Within DFT-LDA, CaMnZn (P4/nmm, #129) (remark: without LO-TO splitting) is found to have a highest optical phonon frequency at Γ of 222 cm^-1.
Al2PAs (P3m1) (+3% biaxial strain in the (0001) plane, other dimensions held) was studied in DFT (PBE) (remark: without LO-TO splitting), where its highest optical phonon frequency at Γ equals 384 cm^-1.
Within DFT (PBE), a free-standing 2D crystal of WSSe (ε_biax = +1.6% in plane) (remark: without LO-TO splitting) is found to have a highest optical phonon frequency at Γ of 401 cm^-1.
Within PET-OMat-S (machine-learned potential), VTiSi2 (Pmmm, #47) (remark: without LO-TO splitting) is found to have a highest optical phonon frequency at Γ of 424 cm^-1.